DFT results

Sn<sub>2</sub>TlCl<sub>6</sub> (C2/m) by r²SCAN+rVV10 => absorption of a small sphere in water (400 to 700 nm) 12 μm²/μm³, absorption of a small sphere in water (700 to 1350 nm) 11 μm²/μm³